{"compound": "monoclinic Li3Al2CrO6", "space_group": "C2/m, monoclinic", "method": "DFT-HSE06", "theoretical lowest direct bandgap [eV]": 5.81}
{"compound": "(310)-oriented tetragonal Nb4ZnSi surface", "space_group": "P4/mcc, tetragonal", "method": "DFT-r2SCAN", "WF [eV]": 3.85}
{"compound": "tetragonal Tl4CdI6", "space_group": "P4/mnc, tetragonal", "system": "neutral I vacancy", "method": "r2SCAN+rVV10", "total magnetic moment change ΔM upon vacancy formation [μB]": 1}
{"compound": "monoclinic Na5P3O10", "space_group": "C2/c, monoclinic", "method": "DFT-r2SCAN", "bulk modulus [GPa]": 43}
{"compound": "(103)-oriented tetragonal Pr2CuAg surface", "space_group": "P4/mmm, tetragonal", "method": "DFT-r2SCAN", "WF [eV]": 2.98}
{"compound": "Sr2Pb(AsO4)2", "space_group": "R-3m", "method": "HSE06 with spin-orbit coupling", "offset of the lowest direct bandgap above the fundamental bandgap (HSE06 hybrid functional with spin–orbit interaction) [eV]": 0.35, "spin–orbit lowering of the HSE06 gap E_g [eV]": 0.41}
{"compound": "(210)-oriented tetragonal ordered InAs0.2P0.8 surface", "space_group": "I-4, tetragonal", "method": "r2SCAN+rVV10", "surface energy [J m-2]": 0.81}
{"compound": "(111)-oriented monoclinic Ag3BiTe4 surface", "space_group": "C2/m, monoclinic", "method": "r2SCAN+rVV10", "surface energy [J m-2]": 0.43}
{"compound": "tetragonal BaTaO2N", "space_group": "P4/mmm, tetragonal", "method": "derived from a search for surface states (r2SCAN)", "remark": "the crystal distorts in a learned potential", "semilocal E_g(surface)/E_g(bulk) [%]": 100}
{"compound": "Lu4Zr3O12", "space_group": "P-1", "system": "neutral O vacancy", "method": "DFT-r2SCAN", "total magnetic moment change ΔM upon vacancy formation [μB]": 0.00}
{"compound": "cubic Nd2Hf2O7", "space_group": "Fd-3m, cubic", "method": "DFT-r2SCAN", "shear modulus [GPa]": 100, "Young's modulus [GPa]": 254}
{"compound": "Ta2WOs", "space_group": "Fm-3m", "method": "DFT-r2SCAN", "theoretical band gap [eV]": 0.00}
{"compound": "orthorhombic Ga5P3Te3", "space_group": "Pmm2, orthorhombic", "method": "DFT-HSE06", "theoretical lowest direct bandgap [eV]": 0.50}
{"compound": "rhombohedral Mn2NiPtSb2", "space_group": "R3m, rhombohedral", "method": "DFT-r2SCAN", "magnetic moment per atom [Bohr magnetons per atom]": 1.37}
{"compound": "monoclinic Gd2GeO5", "space_group": "P21/c, monoclinic", "system": "neutral Ge vacancy", "method": "DFT-r2SCAN", "total magnetic moment change ΔM upon vacancy formation [μB]": 2}
{"compound": "AgIrS2", "space_group": "R-3m", "method": "DFT-r2SCAN", "magnetic moment per atom [Bohr magnetons per atom]": 0.00}
{"compound": "monoclinic PrZrO2N", "space_group": "P21/c, monoclinic", "method": "DFT-HSE06", "atomic volume [A^3/atom]": 13.8}
{"compound": "ScRh36Sn23", "space_group": "R3", "method": "DFT-r2SCAN", "bulk modulus [GPa]": 160}
{"compound": "monoclinic K2HfSe3", "space_group": "C2/m, monoclinic", "method": "r2SCAN+rVV10", "ρ [g/cm³]": 4.92, "decomposition energy ΔE_d (compound minus competing phases) [meV per atom]": -54, "atomization energy per atom [eV per atom]": 4.35}
{"compound": "(100)-oriented orthorhombic KSO2Br surface", "space_group": "Pmmn, orthorhombic", "method": "r2SCAN+rVV10", "VBM depth below vacuum [eV]": 6.26}
{"compound": "zinc-blende MgSe", "space_group": "F-43m", "system": "(110) surface, atoms: as cut", "method": "r2SCAN+rVV10", "semilocal ionization energy [eV]": 5.54, "semilocal electron affinity χ = E_vac − E_C [eV]": 2.21}
{"compound": "SrMg24Zn4Ni3O32", "space_group": "I4/mmm", "method": "r2SCAN+U", "ΔE_f [eV per atom]": -2.66}
{"compound": "orthorhombic CuCd3AlTe5", "space_group": "C2221, orthorhombic", "method": "an optimally tuned hybrid (PBE-based)", "tuned short-range exact-exchange mixing parameter [%]": 36.7, "WF spread Ω for the orbital used to tune the hybrid [Å²]": 3.58}
{"compound": "GaAlP2", "space_group": "P-4m2", "method": "DD-RSH-CAM with spin-orbit coupling", "theoretical smallest vertical gap relative to the band gap E_g, both from DD-RSH-CAM [eV]": 0.05}